DFT results

compound, space group, system, method, remark, result
Cd5 Se2 Te6 Zn3, R3m, "v_Cd^{0} center (site 4 of 5), relative to the pure elements, supercell of 48 atoms", r2SCAN+D4, doubtful: it includes the strain energy of another functional's geometry, formation energy 2.69 eV
Al3 C2 N1 Ti6, P6_322, -, DFT (r2SCAN), -, volume 13.6 Å³/atom